First-principles data

We ran r2SCAN on Th(AsO4)F in C2/m (at a temperature of 300 K) and found that its frequency below which phonons contribute 90% of κ_L is 157 1/cm.